First-principles data

crystal  symmetry  method  remark  ΔE_f [eV/atom]
Ag7Cu  Fm-3m  DFT-HSE06  doubtful: it includes the strain energy of another functional's geometry  0.04